AlAgSe2 (space group P42/m, #84), Cd replacing Al, 1 in 8
functional: r2SCAN+rVV10
substitution energy: 2.25 eV

Ti2SiMoC4 (space group P3m1), Sb substituting for Si (site 1 of 2), 1 in 6
functional: r2SCAN+rVV10
remark: doubtful: it includes the strain energy of another functional's geometry
substitution energy: 2.06 eV

Ti2SiSb3 (space group P-4m2), Bi substituting for Sb (9-fold site), 1 in 12
functional: r2SCAN+rVV10
remark: doubtful: it includes the strain energy of another functional's geometry
substitution energy: 0.49 eV

2H-TaS2 (space group P63/mmc, #194), Te replacing S, 1 in 16
functional: SCAN+rVV10
remark: doubtful: the cells may differ in a second way, such as a distortion that only some of them made, so their differences needn't come from the stated change
substitution energy: 1.33 eV

C15 TiCo2 (space group Fd-3m), In substituting for Ti, 1 in 8
functional: LAK
remark: doubtful: it includes the strain energy of another functional's geometry
substitution energy: 1.17 eV

ordered Sn0.5Ge0.5S0.5Se1.5 (space group P-1, #2), Te replacing Se (site 1 of 3), 1 in 12
functional: OFR2
remark: doubtful: it includes the strain energy of another functional's geometry
substitution energy: 0.35 eV

stannite Cu2ZnGeS4 (space group I-42m), Si substituting for Cu, 1 in 10
functional: r2SCAN+rVV10
substitution energy: 3.21 eV

CuMnTi4 (space group P4/mmm, #123), Zr replacing Ti (13-fold site), 1 in 16
functional: r²SCAN
substitution energy: 0.50 eV

wurtzite ZnSe, Pb replacing Zn, 1 in 18
functional: WC
remark: doubtful: it includes the strain energy of another functional's geometry
substitution energy: 1.28 eV

Cu2CoSnSe4 (space group I-42m), V substituting for Sn, 1 in 4
functional: MACE-MPA-0 (machine-learned potential)
substitution energy: -0.06 eV

BiNiIn (space group F-43m, #216), Al replacing Ni, 1 in 8
functional: TM
remark: doubtful: it includes the strain energy of another functional's geometry
substitution energy: 0.95 eV

Co4LaB (space group P6/mmm, #191), Gd replacing La (18-fold site), 1 in 6
functional: r²SCAN
substitution energy: -0.67 eV

Cu4Zn4Al (space group I4/mmm), Au substituting for Zn, 1 in 12
functional: r²SCAN
substitution energy: -0.31 eV

Ir3Y5 (space group P63/mcm, #193), Hf replacing Y (14-fold site), 1 in 20
functional: r2SCAN+rVV10
substitution energy: -0.03 eV

Co2RhNb (space group P4/mmm, #123), Cu replacing Rh, 1 in 8
functional: GGA-PBEsol
substitution energy: 0.83 eV

Ru2VSi (space group P4/mmm, #123), Cr replacing vanadium, 1 in 8
functional: r2SCAN+rVV10
substitution energy: 0.35 eV

Ti4C3O (space group Cmmm), Ge substituting for C (site 2 of 2), 1 in 12
functional: r²SCAN
substitution energy: 4.05 eV

Sr2HfPt4Ge3 (space group C222), Au substituting for Pt (site 1 of 3), 1 in 12
functional: HSE
substitution energy: 0.98 eV

W2Ag2CuAl3 (space group P4mm), Zr substituting for W (next to 4 Ag, 4 Al and 4 Cu), 1 in 8
functional: GAM
remark: doubtful: it includes the strain energy of another functional's geometry
substitution energy: -1.74 eV

PtRh3Ca2 (space group R-3m, #166), Ni replacing Rh, 1 in 12
functional: optB88-vdW
remark: doubtful: it includes the strain energy of another functional's geometry
substitution energy: 0.18 eV

AuCo2Si4 (space group R-3m, #166), Ag replacing Au, 1 in 4
functional: PET-OMAD-S (machine-learned potential)
substitution energy: 0.62 eV

MoNb2Zr3N6 (space group P-6m2, #187), vanadium replacing Nb, 1 in 8
functional: BEEF-vdW
remark: doubtful: it includes the strain energy of another functional's geometry
substitution energy: 0.78 eV

ordered Cd0.25Zn0.75S0.5Te0.5 (space group P3m1, #156), Sb replacing Te (site 1 of 2), 1 in 8
functional: r2SCAN+D4
substitution energy: 1.48 eV

stannite Cu2ZnGeSe4 (space group I-42m), Na substituting for Cu, 1 in 8
functional: PET-MAD-S 1.6 (machine-learned potential)
substitution energy: -1.12 eV

rhombohedral graphite (C) (space group R-3m, #166), substitutional Li impurity, 1 in 64
functional: rVV10
remark: doubtful: the cell's symmetry or starting geometry may have kept it from a lower structure
substitution energy: 6.55 eV

LiP (space group P21/c), Sn substituting for P (4-fold site), 1 in 32
functional: SevenNet-l3i5 (machine-learned potential)
substitution energy: 0.98 eV

Ta2W5 (space group R-3m), Hf substituting for W (next to 4 Ta and 4 W), 1 in 20
functional: AM05
remark: doubtful: it includes the strain energy of another functional's geometry
substitution energy: 0.67 eV

Al2Ti3 (space group R-3m, #166), Zr replacing Ti (next to 7 Al and 7 Ti), 1 in 21
functional: r²SCAN
substitution energy: 0.25 eV

ordered BiSbSe0.5Te2.5 (space group C2/m, #12), Pb replacing Bi, 1 in 6
functional: rVV10
substitution energy: 0.16 eV

Sr5Sn3 (space group Fmmm), As substituting for Sn (8-fold site), 1 in 12
functional: PBEsol+D3(BJ)
remark: doubtful: it includes the strain energy of another functional's geometry
substitution energy: -0.55 eV

Ga2CuInO4 (space group P-1, #2), N replacing O (site 2 of 4), 1 in 16
functional: r2SCAN+rVV10
remark: doubtful: it includes the strain energy of another functional's geometry
substitution energy: 3.57 eV

pyrite-type SiN2, As replacing Si, 1 in 8
functional: vdW-DF-cx
remark: doubtful: it includes the strain energy of another functional's geometry
substitution energy: 6.13 eV